W8Co (I4/mmm, tetragonal); PET-OMat-S (machine-learned potential); shear modulus (Hill average) 102.6 GPa; Young's modulus (Hill average) 272.8 GPa; elastic constant C11 366.2 GPa; elastic constant C12 207.8 GPa; elastic constant C13 210.7 GPa; elastic constant C33 403.5 GPa
ordered LuAs0.25P0.75 (Pm-3m, cubic); PBEsol; shear modulus (Hill average) 67.83 GPa; Young's modulus (Hill average) 163.5 GPa; elastic constant C11 231.5 GPa; elastic constant C12 22.79 GPa; elastic constant C44 50.49 GPa; Poisson's ratio (Hill average) 0.205